{"formula": "Cs₂Po₅", "sg": "C2/m, monoclinic", "case": "(001)-oriented surface, 5.3 Å thin film", "xc": "HSE06", "calculated smallest direct gap [eV]": 1.101}
{"formula": "Mg₃ZnSn₂O₈", "sg": "Imm2, orthorhombic", "case": "neutral magnesium monovacancy (6-fold site), supercell of 28 atoms", "xc": "r2SCAN", "net spin moment of the cell [μB]": 2, "largest spin moment on one atom [μB]": 0.472}